When a surface Ti atom (bonded to 5 N, and to C of the adsorbate; level with the adsorbate-free surface's top heavy atom) beside intact adsorbed CO on clean TiN(100) (at a coverage of 0.86/nm²) is calculated with r2SCAN on r2SCAN+rVV10 geometries, the Bader charge of Ti (ground state) is 1.79 e and the Bader charge of Ti (with the core hole, counting its charge) is 1.43 e.